DFT results

Within DFT-r2SCAN, Ga₂SbAs in P3m1, No. 156 (1/1 superlattice) is found to have a calculated energy band gap of 0.00 eV. When GaAs0.5Sb0.5 (alloy, F-43m) is measured, the band gap is 0.81 eV.

Within r²SCAN+D4, an atomically thin sheet of LuOBr (parallel-stacked bilayer, Br on top of Br) is found to have a VBM depth below vacuum of 7.43 eV.

MnMoIr₆ in P6̄m2, No. 187 (1/1 superlattice) was studied in PET-OMat-S (machine-learned potential), where its elastic Debye temperature θ_D equals 377.8 K.

GeSnC in I41md was studied in DFT-PBEsol, where its cell parameter a equals 3.529 Å, its lattice constant c equals 17.65 Å, its volumetric mass density equals 6.144 g/cc, its nearest-neighbor distance averaged over all atoms equals 2.094 Å and its mean interatomic distance between tin and its 2 nearest neighbouring atoms equals 2.202 Å.

Within r²SCAN+rVV10, NiPtO₄ in P3̄m1, No. 164 (1/1 superlattice) is found to have a hole effective mass (harmonic mean over directions) of 2.395 mₑ.

L10 NiFe in P4/mmm, No. 123 was studied in HISS, where its electronic density of states near the Fermi level (within about 0.4 eV) equals 0.477 states/eV per atom, its near-E_F spin polarization equals -62.00 % and its maximum site-projected spin moment equals 3.316 μ_B. When Fe0.5Ni0.5 (alloy, Fm-3m) is measured, the ordered moment is 2.6 μB (for Fe, neutron diffraction and magnetometry).

UCo₂Ni₂Sn in Imm2, No. 44 (1/1 superlattice) was studied in WC, where its electronic density of states near the Fermi level (within about 0.4 eV) equals 1.511 states/eV per atom.

Within DFT (LDA), SnAu in P6/mmm, No. 191 (2/2 superlattice) is found to have an electronic density of states near the Fermi level (within about 0.4 eV) of 0.482 states/eV per atom.

Al2AsP in P-6m2 (3 + 3 superlattice) was studied in LAK, where its average volume per atom equals 17.1 Å^3/atom.

YHf2C3 in P-3m1 was studied in DFT-HSE06, where its calculated energy band gap equals 0.00 eV.

FrCsPtH2 in I4mm (1 + 1 superlattice) was studied in DFT (LDA), where its calculated energy band gap equals 1.20 eV.

Within DFT (LDA), Cd₄CoCu₃ in P4/mmm, No. 123 is found to have a magnetocrystalline anisotropy constant K (K > 0 for an easy axis) of 0.140 MJ/m³, an orbital magnetic moment of the most magnetic element of 0.093 μ_B, a Poisson's ratio (Hill) of 0.387, a v_L (polycrystal) of 4.171 km/s, a transverse sound velocity v_t of the polycrystalline aggregate of 1.788 km/s and an elastic Debye temperature θ_D of 247.0 K.

ScNbN₂ in P6₃/mmc, No. 194 was studied in PET-OMat-S (machine-learned potential), where its heat of formation equals -1.66 eV/atom.

Within DFT-r2SCAN, Cu₃Ag₃Sn₂ in P2₁/m, No. 11 (2/2 superlattice) is found to have an average volume per atom of 16.6 Å^3/atom.

Sc₄Hf₂TlIn in P4/mmm, No. 123 (3/3 superlattice) was studied in DFT-r2SCAN, where its average volume per atom equals 22.9 Å^3/atom.

Within DFT-PBEsol, ZnCdAs₄ in P222₁, No. 17 (2/2 superlattice) is found to have an average volume per atom of 22.7 Å^3/atom.